Computed values

bimolecular gas-phase abstraction step Cl + RuH₂(PF₃)₄ → RuH(PF₃)₄ + HCl by ωB97X-D3(BJ) → first reactant's reacting Ru–H bond length 1.63 angstrom, first-reactant Mayer bond order for the Ru–H bond that undergoes reaction 0.80, Hirshfeld charge of Ru in the first reactant -0.03 e